formula	system	functional	remark	result
substitutional C on Si sites at the MoSi2(110)/TiN(111) interface (tetragonal MoSi2, Ti-terminated TiN)	0.71 nm² of interface per solute atom, surface cell ratio 4:9, relative rotation 0.1°, residual TiN strain 0.9% / 0.6%	RPBE	not checked against measurements; an idealized interface, with no sites tried inside the TiN; the solute relaxes over 1 Å off that site	segregation energy from a substitutional site in bulk MoSi2 (negative if bound) (most stable site) -1.79 eV
Mo on the Si site at the (112)[1-10] symmetric tilt grain boundary in C11b MoSi2	a single antisite in a boundary cell of area 0.82 nm²	RPBE	not checked against measurements; the antisite atom relaxes over 1 Å off that site	segregation energy from a substitutional site in bulk MoSi2 (negative if bound) (most stable site) -2.54 eV
Si substituting for Mo at the coincidence interface of tetragonal MoSi2(110) with β-Si3N4(0001)	antisite on the Mo sublattice at 1.1 Å from the interfacial plane, 0.53 nm² per antisite, 3:1 supercell matching, rotation 29.9°, in-plane strain in Si3N4 of 3.1% and 2.8%	r2SCAN	not checked against measurements; an idealized interface, with no sites tried inside the Si3N4; the two sides sheared, so it depends on the coverage	segregation energy from a substitutional site in bulk MoSi2 (negative if bound) -4.77 eV